* orthorhombic LiTlPbO4 [Imma]: DFT-r2SCAN 6s orbital population per Tl atom (occupied states) 0.8, mean energy of the filled thallium 6s states measured from the valence band edge -4.96 eV, 6p orbital population per Tl atom (occupied states) 0.7, mean energy of the filled thallium 6p states measured from the valence band edge -2.58 eV, 6s orbital population per Pb atom (occupied states) 0.9, mean energy of the filled lead 6s states measured from the valence band edge -6.61 eV
* cubic TaFe4Ir [F-43m]: DFT-r2SCAN 5d orbital population per Ta atom (occupied states) 4.1, centroid of the occupied Ta 5d PDOS (EF = 0) -2.93 eV, 3d orbital population per Fe atom (occupied states) 6.7, centroid of the occupied Fe 3d PDOS (EF = 0) -2.72 eV, 5d orbital population per Ir atom (occupied states) 8.0, centroid of the occupied Ir 5d PDOS (EF = 0) -3.23 eV
* tetragonal La2YScO [P4/mmm]: r2SCAN+rVV10 3d orbital population per Sc atom (occupied states) 1.5, centroid of the occupied Sc 3d PDOS (EF = 0) -0.62 eV, 2p orbital population per O atom (occupied states) 4.8, centroid of the occupied O 2p PDOS (EF = 0) -5.11 eV
* trigonal Sr6N3Cl2F [P-3m1]: DFT-r2SCAN 2p orbital population per N atom (occupied states) 4.9, mean energy of the filled nitrogen 2p states measured from the valence band edge -0.33 eV, 3p orbital population per Cl atom (occupied states) 5.8, mean energy of the filled chlorine 3p states measured from the valence band edge -4.87 eV, 2p orbital population per F atom (occupied states) 5.8, mean energy of the filled fluorine 2p states measured from the valence band edge -5.98 eV
* orthorhombic (NH4)2FeCl5·H2O [Pnma]: r2SCAN+U+rVV10 2p orbital population per O atom (occupied states) 5.0, mean energy of the filled oxygen 2p states measured from the valence band edge -5.00 eV, 3p orbital population per Cl atom (occupied states) 5.6, mean energy of the filled chlorine 3p states measured from the valence band edge -1.51 eV
* cubic Gd3Cu3Sb4 [I-43d]: DFT-r2SCAN 5s orbital population per Sb atom (occupied states) 1.6, mean energy of the filled antimony 5s states measured from the valence band edge -9.57 eV, 5p orbital population per Sb atom (occupied states) 3.8, mean energy of the filled antimony 5p states measured from the valence band edge -2.86 eV
* hexagonal Au6Ga2Al [P-62m]: DFT-r2SCAN 3p orbital population per Al atom (occupied states) 2.5, centroid of the occupied Al 3p PDOS (EF = 0) -4.72 eV
* orthorhombic Ba5Sn2Te2 [Cmce]: r2SCAN+rVV10 5s orbital population per Te atom (occupied states) 1.9, mean energy of the filled tellurium 5s states measured from the valence band edge -11.29 eV, 5p orbital population per Te atom (occupied states) 5.4, mean energy of the filled tellurium 5p states measured from the valence band edge -3.05 eV
* tetragonal FrTl2NbS4 [I-42m]: r2SCAN+rVV10 6s orbital population per Tl atom (occupied states) 1.9, mean energy of the filled thallium 6s states measured from the valence band edge -3.72 eV, 6p orbital population per Tl atom (occupied states) 0.9, 4d orbital population per Nb atom (occupied states) 3.8, 3p orbital population per S atom (occupied states) 4.6, mean energy of the filled sulfur 3p states measured from the valence band edge -1.45 eV
* hexagonal Na3Sr3Bi2Sb [P-62m]: r2SCAN+rVV10 6s orbital population per Bi atom (occupied states) 1.8, mean energy of the filled bismuth 6s states measured from the valence band edge -9.72 eV, 6p orbital population per Bi atom (occupied states) 4.9, mean energy of the filled bismuth 6p states measured from the valence band edge -1.14 eV, 5s orbital population per Sb atom (occupied states) 1.7, mean energy of the filled antimony 5s states measured from the valence band edge -8.20 eV
* monoclinic Sr2ScPaO6 [P21/c]: DFT-r2SCAN 3d orbital population per Sc atom (occupied states) 1.2, mean energy of the filled scandium 3d states measured from the valence band edge -2.18 eV, 6d orbital population per Pa atom (occupied states) 1.7, mean energy of the filled protactinium 6d states measured from the valence band edge -2.68 eV, 5f orbital population per Pa atom (occupied states) 1.5, mean energy of the filled protactinium 5f states measured from the valence band edge -1.44 eV
* monoclinic ordered CsBeAs0.5P0.5 [Cm]: r2SCAN+rVV10 3p orbital population per P atom (occupied states) 4.1, mean energy of the filled phosphorus 3p states measured from the valence band edge -1.94 eV
* triclinic K2EuSi4O10 [P-1]: DFT-r2SCAN 3p orbital population per Si atom (occupied states) 0.8, mean energy of the filled silicon 3p states measured from the valence band edge -9.05 eV, 2p orbital population per O atom (occupied states) 4.8, mean energy of the filled oxygen 2p states measured from the valence band edge -7.12 eV
* triclinic NaCo2(SO3)2(OH)·H2O [P-1]: r2SCAN+U+rVV10 2p orbital population per O atom (occupied states) 5.0, mean energy of the filled oxygen 2p states measured from the valence band edge -4.18 eV
* HfPdAl2 [P4/mmm]: DFT-r2SCAN 5d orbital population per Hf atom (occupied states) 3.2, centroid of the occupied Hf 5d PDOS (EF = 0) -1.89 eV, 4d orbital population per Pd atom (occupied states) 9.4, centroid of the occupied Pd 4d PDOS (EF = 0) -4.11 eV, 3p orbital population per Al atom (occupied states) 2.2, centroid of the occupied Al 3p PDOS (EF = 0) -3.58 eV
* monoclinic CeTiO3Br [C2/m]: r2SCAN+U 5d orbital population per Ce atom (occupied states) 1.2, mean energy of the filled cerium 5d states measured from the valence band edge -4.76 eV, 4f orbital population per Ce atom (occupied states) 1.2, mean energy of the filled cerium 4f states measured from the valence band edge -0.38 eV, 3d orbital population per Ti atom (occupied states) 1.9, mean energy of the filled titanium 3d states measured from the valence band edge -5.38 eV
* tetragonal Hf4SiAs [P4/mcc]: DFT-r2SCAN 4p orbital population per As atom (occupied states) 3.6, centroid of the occupied As 4p PDOS (EF = 0) -4.79 eV
* CoGaGe [Pnma]: DFT-r2SCAN 3d orbital population per Co atom (occupied states) 8.0, centroid of the occupied Co 3d PDOS (EF = 0) -1.94 eV, 4s orbital population per Ga atom (occupied states) 1.1, centroid of the occupied Ga 4s PDOS (EF = 0) -7.12 eV, 4p orbital population per Ga atom (occupied states) 2.1, centroid of the occupied Ga 4p PDOS (EF = 0) -4.66 eV
* rhombohedral K2SrNb6F18 [R-3]: DFT-r2SCAN 3p orbital population per K atom (occupied states) 6.0, mean energy of the filled potassium 3p states measured from the valence band edge -14.09 eV, 4d orbital population per Nb atom (occupied states) 3.2, mean energy of the filled niobium 4d states measured from the valence band edge -3.31 eV, 2p orbital population per F atom (occupied states) 5.6, mean energy of the filled fluorine 2p states measured from the valence band edge -6.49 eV
* tetragonal CaMgAu6 [P4/mmm]: DFT-r2SCAN 5d orbital population per Au atom (occupied states) 9.8, centroid of the occupied Au 5d PDOS (EF = 0) -4.70 eV
* hexagonal SrPt3In2 [P6/mmm]: DFT-r2SCAN 5d orbital population per Pt atom (occupied states) 9.1, centroid of the occupied Pt 5d PDOS (EF = 0) -3.16 eV, 5s orbital population per In atom (occupied states) 1.2, centroid of the occupied In 5s PDOS (EF = 0) -6.40 eV, 5p orbital population per In atom (occupied states) 2.3, centroid of the occupied In 5p PDOS (EF = 0) -3.60 eV
* rhombohedral Ag4GeSb3Te8 [R-3m]: r2SCAN+rVV10 4d orbital population per Ag atom (occupied states) 9.9, centroid of the occupied Ag 4d PDOS (EF = 0) -4.47 eV, 4s orbital population per Ge atom (occupied states) 1.9, centroid of the occupied Ge 4s PDOS (EF = 0) -7.48 eV, 4p orbital population per Ge atom (occupied states) 2.2, 5s orbital population per Sb atom (occupied states) 1.9
* orthorhombic K2AuVSe4 [Fddd]: r2SCAN+rVV10 3p orbital population per K atom (occupied states) 6.0, mean energy of the filled potassium 3p states measured from the valence band edge -13.82 eV, 5d orbital population per Au atom (occupied states) 9.5, mean energy of the filled gold 5d states measured from the valence band edge -3.98 eV, 3d orbital population per V atom (occupied states) 3.8, mean energy of the filled vanadium 3d states measured from the valence band edge -2.44 eV
* orthorhombic Ti6IrZn [Amm2]: DFT-r2SCAN 3d orbital population per Ti atom (occupied states) 3.0, centroid of the occupied Ti 3d PDOS (EF = 0) -1.39 eV, 5d orbital population per Ir atom (occupied states) 8.0, centroid of the occupied Ir 5d PDOS (EF = 0) -3.38 eV, 3d orbital population per Zn atom (occupied states) 9.9, centroid of the occupied Zn 3d PDOS (EF = 0) -7.19 eV